Simulation summary

formula & symmetry & case & functional & remark & result \\
\hline
MoVSeTe3 & C2/m & sheet, 1 layer & r2SCAN+rVV10 & - & electronic DOS in a window of about ±0.2 eV centered on the Fermi energy 0.441 states/eV per atom; spin polarization near E_F -27.76 %; max. atomic spin moment m_s 1.268 μB \\
Zr5P2S4 & R-3m & neutral vacancy on the Zr sublattice (site 2 of 3), supercell of 33 atoms & r2SCAN+D3(BJ) & - & average outward displacement of the defect's nearest neighbors -0.058 Å; largest displacement of a host atom 0.132 Å \\
ordered In0.4Al0.6Sb & I-4m2 & - & r2SCAN+SOC & doubtful & electron effective mass m* 0.07 m_e \\
YNi4GaAl2(11-20) surface & R-3m & thickness t = 10.0 Å & HISS & - & E_vac − E_F 4.4 eV \\
MnAlSi & P4/nmm & - & optPBE-vdW & - & electronic DOS in a window of about ±0.4 eV centered on the Fermi energy 0.528 states/eV per atom; spin polarization near E_F -43.41 %; max. atomic spin moment m_s 1.577 μB \\
H2MnP2O7 & C2/c & Ge substitutional on P, site fraction 1/8 & HSE06 & doubtful: it includes the strain energy of another functional's geometry & ΔE_sub 3.4 eV \\
Hf3Fe2Cu & P4/mmm & (110) surface, 8.7 Å film & PBEsol & - & E_vac − E_F 4.2 eV \\
Ca2YAl9 & R-3m & - & r2SCAN & - & a-axis length 5.574 Å; lattice parameter c 26.62 Å \\
MgAg3ZnGa(100) surface & P21/m & thickness t = 22.2 Å & HSE06 & - & electronic DOS in a window of about ±0.2 eV centered on the Fermi energy 0.286 states/eV per atom \\
RhNi3 & I4/mmm & - & PBEsol+SOC & - & electronic DOS in a window of about ±0.2 eV centered on the Fermi energy 1.459 states/eV per atom; max. atomic spin moment m_s 0.685 μB; maximum absolute site-resolved orbital moment m_orb 0.047 μB \\
Sc3Zn2In & P4/mmm & - & PBEsol & - & bulk modulus B 81 GPa \\
Mn3NiSe6 & R-3 & - & HSE06 & doubtful & total magnetic moment per atom 0.9 μB per atom \\